Simulation summary

At the GGA-PBE level, NaInO2 in R-3m (at 4.5 GPa) shows a V/N of 12.4 Å³ per atom.
According to GGA-PBEsol, monoclinic AgBSe2 in Cm (at p = 5 GPa) has a V/N of 18.0 Å³ per atom.
According to PBE+D3(BJ), hexagonal BiNbSe4 in P-6m2 (remark: without LO-TO splitting) has a highest Γ-point phonon frequency of 262 1/cm.
According to GGA-PBE, rhombohedral MgGeN2 in R3m has a bulk modulus of 128 GPa.
At the PET-MAD-S 1.6 (machine-learned potential) level, orthorhombic WTi3Si4 in Pmm2 shows a V/N of 14.6 Å³ per atom.
According to Stillinger-Weber (force field), orthorhombic Cd2HgS2Se in Imm2 has a V/N of 25.9 Å³ per atom.
At the AM05 level, BaZrO3 in P4mm (at 8 GPa) shows a wavenumber of the lowest-lying optical phonon at the Brillouin zone centre (negative if imaginary) of 121.4 1/cm.
According to GGA-PBE, trigonal Cr2MoO9 in P-3m1 has a calculated energy band gap of 0.00 eV.
At the PET-OMat-S (machine-learned potential) level, HfZrTiN3 in P3m1 (-0.75% biaxial strain in the (0001) plane) shows a V/N of 11.1 Å³ per atom.
According to SevenNet-0 (machine-learned potential), CoNiCu in I4mm has a V/N of 11.3 Å³ per atom.
At the revPBE level, orthorhombic Tl2ClI in Amm2 (remark: doubtful: it includes the strain energy of another functional's geometry) shows an E_form of -0.80 eV atom⁻¹.
According to GGA-PBEsol, monoclinic In2GaAl3N6 in Cm (uniaxially strained by -1.2% along [100]) has an a-axis length of 11.86 angstrom, a lattice constant b of 3.255 angstrom, a c-axis length of 7.757 angstrom, a ρ_calc of 5.319 g cm⁻³, a mean nearest-neighbour (NN) spacing of 1.937 angstrom and a smallest first-neighbour distance of nitrogen of 1.887 angstrom.